DFT results

Within r²SCAN shifted to the HSE06 gap, CdB2O2(OH)4 (C2/c, no. 15) is found to have a refractive index at 589 nm (at 16° from c) of 1.67, a refractive index at 589 nm (at 20° from a) of 1.67 and a refractive index at 589 nm (along b) of 1.68.
Bi2ScGaO6 (P21/c, no. 14) was studied in r2SCAN, where its distance to the next valence band equals 0.00 eV.
Within r²SCAN+U, Na3NiPd3O8 (C2/m, no. 12) is found to have a hole mass (along b) of 1.4 m_e and a hole mass (along c) of 4.1 m_e.
Within r2SCAN, Li2ZrSe2S (Immm, no. 71) is found to have an electron effective mass of 0.49 electron masses.
Within r2SCAN, V4SiC2 (Cmcm, no. 63) is found to have an interband ε2 (3 eV) of 16 and an interband ε2 (5 eV) of 11.
La2CuSbS5 (Cmc21) was studied in r2SCAN, where its distance to the next valence band equals 0.34 eV.
Within r2SCAN, pyrite-type palladium disulfide (Pa-3, no. 205) is found to have a states at the Fermi level of 0.61 per eV per atom.
phosphorus heptabromide (Pnma, no. 62) was studied in r²SCAN+rVV10, where its electron mass (along c) equals 0.96 m_e, its electron mass (along b) equals 1.1 m_e and its electron mass (along a) equals 3.3 m_e.
Li8GdO6 (R-3, no. 148) was studied in r2SCAN, where its states at the Fermi level equals 0.50 per eV per atom.
Sc6Zn5Ga (Cmmm) was studied in r2SCAN, where its permittivity at 633 nm (ε1) equals 1.5 and its permittivity at 633 nm (ε2) equals 20.
Within r2SCAN, Hf5Ru6In (Immm) is found to have an absorption of a small sphere in water (400 to 700 nm) of 9.4 μm²/μm³ and an absorption of a small sphere in water (700 to 1350 nm) of 3.9 μm²/μm³.
Within r2SCAN, VMoNi4 (C2/m, no. 12) is found to have an electrons per atom (filled shells, V 3d) of 3.9, a band centre from the Fermi level (filled shells, V 3d) of -2.29 eV, an electrons per atom (filled shells, Mo 4d) of 5.4, a band centre from the Fermi level (filled shells, Mo 4d) of -3.15 eV, an electrons per atom (filled shells, Ni 3d) of 8.8 and a band centre from the Fermi level (filled shells, Ni 3d) of -2.25 eV.